{"formula": "HfC", "sg": "Fm-3m", "case": "on the lattice of TaC", "xc": "PBE", "density of states within about 0.2 eV of the Fermi level [states/eV per atom]": 0.137, "shear modulus (Hill average) [GPa]": 232.9, "Young's modulus (Hill average) [GPa]": 576.5, "elastic constant C11 [GPa]": 790.7, "elastic constant C12 [GPa]": 153.7, "elastic constant C44 [GPa]": 188.6, "experiment": "unstrained HfC (B1 NaCl, Fm-3m): C11 500 GPa (298 K), C12 114 GPa (298 K), C44 180 GPa (298 K); unstrained HfC (Fm-3m): Young's modulus 464 GPa; unstrained HfC (rock salt, Fm-3m): shear modulus 179 GPa"}